Simulation summary

formula & case & method & min. signed Hirshfeld charge on one SiH2 unit [e] & most positive Hirshfeld charge on a single SiH2 group [e] & lowest Hirshfeld spin population among the SiH2 groups & highest spin population of a single SiH2 unit from Hirshfeld analysis \\
\hline
gaseous c-Si5H10⁺ & doublet, cation of: cyclopentasilane & ωB97X-D3(BJ) & 0.14 & 0.29 & 0.03 & 0.42 \\